DFT results

A Zn atom (bonded to 4 O at 1.92 to 2.02 Å) in amorphous form of InGaZnO₄ (pristine, quenched model 7) was studied in DFT-r2SCAN (remark: such values missed their lab check; a learned potential made the glass; the sign means little, as η is near 1), where its quadrupole coupling C_Q of ⁶⁷Zn equals -25.7 MHz and its field-gradient asymmetry η equals 0.96.